Computed values

crystal, space group, system, method, remark, result
Rb2RuCl4Br2, I4/mmm, "(100)-oriented surface, 10.7 Å film", HSE, -, calculated band gap E_g 1.56 eV
ordered PbSi0.5Ge3.5, Imm2, -, GGA-PBEsol, -, density of electronic states g(E) within roughly 0.4 eV on either side of the Fermi level 0.122 states/eV per atom; ΔH_mix relative to PbSi4 (Imm2) and PbGe4 (Imm2) 0.334 meV per atom
Ca4Mg2Co3Rh, C2, -, HSE, doubtful, formation energy -0.09 eV/atom
Co, P6/mmm, "(0001) surface, 10.4 Å film", HSE, -, total magnetic moment per atom 1.95 μB per atom
ScCuAgAl3, P63/mmc, -, r²SCAN, -, density of electronic states g(E) within roughly 0.4 eV on either side of the Fermi level 0.286 states/eV per atom
CaScB4, P6/mmm, "(11-20) surface, 7.9 Å film", GGA-PBEsol, -, E_surf 2.33 J/m2
ZnAlSbTe, R3m, "(11-20)-oriented surface, 6.5 Å film", HSE12, -, calculated band gap E_g 1.41 eV
Ba2MgAu3Ge4, P-4m2, "substitutional Bi impurity at the Ge site (site 1 of 3), 1 in 16", GGA-PBEsol, -, energy of substitution 0.41 eV